Computed values

| crystal | space group | case | functional | remark | result |
|---|---|---|---|---|---|
| Pd5Sn | Cmmm | neutral Pd vacancy (site 1 of 3), 36-atom cell | rev-vdW-DF2 | - | near-Fermi-level density of states (DOS, window half-width ≈ 0.4 eV) 0.730 states/eV per atom |
| orthorhombic copper germanium selenide | - | Si on the Se site (next to 2 Cu and 2 Ge), on 1 of 15 sublattice sites | PBEsol | doubtful: it relaxed to a cell whose proportions differ from the given one's by over 8% | near-Fermi-level density of states (DOS, window half-width ≈ 0.4 eV) 0.269 states/eV per atom |
| Al₂PTi₆ | P-62m | - | HISS | - | near-Fermi-level density of states (DOS, window half-width ≈ 0.4 eV) 0.500 states/eV per atom |
| ZrPtSe2Te2 | P3m1 | neutral Zr vacancy (next to 6 Se), 36-atom cell | rev-vdW-DF2 | - | near-Fermi-level density of states (DOS, window half-width ≈ 0.4 eV) 0.367 states/eV per atom |
| InGa3N2As2 | Cmm2 | O substituting for N, 1 in 8 | PBEsol | - | near-Fermi-level density of states (DOS, window half-width ≈ 0.4 eV) 0.103 states/eV per atom |
| C49 titanium disilicide | - | Mo on the Ti site, 10% Mo doping | optB86b-vdW | - | near-Fermi-level density of states (DOS, window half-width ≈ 0.4 eV) 0.358 states/eV per atom |
| Ag₂Al₂Co | I4mm | - | HSE06 | - | near-Fermi-level density of states (DOS, window half-width ≈ 0.4 eV) 0.227 states/eV per atom; electron spin polarization in an energy window around E_F -21.41 %; maximum local spin moment 1.690 μB |
| HfMoN₆Nb₄ | R3 | O on the N site (site 1 of 2), on 1 of 24 sublattice sites | PBEsol | - | near-Fermi-level density of states (DOS, window half-width ≈ 0.4 eV) 0.205 states/eV per atom |
| Sr2Mg4SnGe3 | P-4m2 | neutral Ge vacancy (5-fold site), 30-atom cell | BEEF-vdW | - | near-Fermi-level density of states (DOS, window half-width ≈ 0.4 eV) 0.241 states/eV per atom |
| Ta3NbNi16Al4 | P-43m | - | r2SCAN | - | near-Fermi-level density of states (DOS, window half-width ≈ 0.4 eV) 0.775 states/eV per atom |
| Ga₄La₂ScZn₃ | C222 | Ag on the Zn site (4-fold site), on 1 of 9 sublattice sites | HISS | - | near-Fermi-level density of states (DOS, window half-width ≈ 0.4 eV) 0.305 states/eV per atom |
| Te₁₂Th₇ | P-6 | neutral missing Te atom (site 3 of 4), periodic cell with 38 atoms | PBEsol | - | near-Fermi-level density of states (DOS, window half-width ≈ 0.4 eV) 0.551 states/eV per atom |
| As₆Ca₃Hf₂Y | C2/m | neutral missing As atom (site 2 of 2), periodic cell with 36 atoms | PBEsol | - | near-Fermi-level density of states (DOS, window half-width ≈ 0.4 eV) 0.203 states/eV per atom |
| MgAgSe2O6 | C2/m | neutral O interstitial, 30-atom cell | PBEsol | - | near-Fermi-level density of states (DOS, window half-width ≈ 0.4 eV) 0.201 states/eV per atom |
| WPt9In2 | P4/mmm | Zn substituting for Pt (site 1 of 4), 11.1% Zn | r2SCAN | - | near-Fermi-level density of states (DOS, window half-width ≈ 0.4 eV) 0.629 states/eV per atom |
| Co₃GeTi₂ | P6₃/mmc | Al on the Ge site, on 1 of 6 sublattice sites | r2SCAN+SOC | - | near-Fermi-level density of states (DOS, window half-width ≈ 0.4 eV) 1.051 states/eV per atom |
| BY | R-3m | neutral native Y interstitial, periodic cell with 28 atoms | HSE06 | - | near-Fermi-level density of states (DOS, window half-width ≈ 0.4 eV) 0.480 states/eV per atom |
| CaMg2Cu2 | I4/mmm | neutral Ca-on-Cu antisite, 25-atom cell | HSE12s | - | near-Fermi-level density of states (DOS, window half-width ≈ 0.4 eV) 0.434 states/eV per atom |
| As₂La₆P₃Se | P-1 | Sn on the As site, on 1 of 6 sublattice sites | r2SCAN+SOC | doubtful: the average over energy may be far from the value at the Fermi level itself, and can even change the other way | near-Fermi-level density of states (DOS, window half-width ≈ 0.4 eV) 0.210 states/eV per atom |
| As₃GeRh₆Sr | P-6m2 | neutral Ge-on-As antisite, periodic cell with 33 atoms | r2SCAN | - | near-Fermi-level density of states (DOS, window half-width ≈ 0.4 eV) 0.437 states/eV per atom |
| YCu3Ga2 | Cmmm | - | PBEsol | - | near-Fermi-level density of states (DOS, window half-width ≈ 0.4 eV) 0.370 states/eV per atom |
| CuAl7 | P1 | - | HSE06 | - | near-Fermi-level density of states (DOS, window half-width ≈ 0.4 eV) 0.299 states/eV per atom |
| Hf₃Se₉TeTi₂ | P3m1 | neutral Te-on-Ti antisite (next to 6 Se), periodic cell with 45 atoms | LDA | - | near-Fermi-level density of states (DOS, window half-width ≈ 0.4 eV) 0.255 states/eV per atom |
| BiSc₄Te₃ | Cmmm | - | PBEsol | - | near-Fermi-level density of states (DOS, window half-width ≈ 0.4 eV) 0.657 states/eV per atom; VRH shear modulus G 33.34 GPa; VRH Young's modulus 86.13 GPa; ν (Hill average) 0.292; longitudinal acoustic velocity (polycrystalline average) 4.195 km/s; S-wave velocity of the polycrystalline material 2.275 km/s |
| Y2Ir3Ga | P63/mmc | - | HSE12s | - | near-Fermi-level density of states (DOS, window half-width ≈ 0.4 eV) 0.453 states/eV per atom |
| Al₃CuLa₂ | P6₃/mmc | neutral missing Al atom, periodic cell with 36 atoms | PBEsol | - | near-Fermi-level density of states (DOS, window half-width ≈ 0.4 eV) 0.614 states/eV per atom |
| Pd₇PtSn | Fmm2 | - | optPBE-vdW | - | near-Fermi-level density of states (DOS, window half-width ≈ 0.4 eV) 1.082 states/eV per atom; Pd₈Sn–Pt₈Sn mixing energy (I4/mmm endmembers as reference) -1.907 meV/atom |
| IrPt | P4/nmm | neutral missing Pt atom, periodic cell with 32 atoms | LDA | - | near-Fermi-level density of states (DOS, window half-width ≈ 0.4 eV) 1.171 states/eV per atom |
| Al₈CoCu₂ | C2/m | - | PBEsol | - | near-Fermi-level density of states (DOS, window half-width ≈ 0.4 eV) 0.314 states/eV per atom |
| HfZrAsP | R3m | - | r2SCAN | - | near-Fermi-level density of states (DOS, window half-width ≈ 0.4 eV) 0.192 states/eV per atom |
| CoSn2 | I4/mcm | Ga substituting for Co, 1 in 8 | HSE06 | - | near-Fermi-level density of states (DOS, window half-width ≈ 0.4 eV) 0.373 states/eV per atom |
| Ca₂GaPt₂ | P-1 | - | r2SCAN | - | near-Fermi-level density of states (DOS, window half-width ≈ 0.4 eV) 0.327 states/eV per atom |